Computed values

[GGA-PBEsol] TiGeN2O (Cc), (010) surface, 6.0 Å film: ionization potential = 5.40 eV
[r²SCAN] In3Al2NP4 (0 1 0) surface (Cm), 7.8 Å thick: ionization potential = 5.68 eV
[optB88-vdW] PbSnSe2 (R-3m), (11-20) surface, 8.5 Å film: ionization potential = 4.55 eV
[HSE] MgBiO3 (11-20) surface (R-3), 8.4 Å thick: ionization potential = 6.66 eV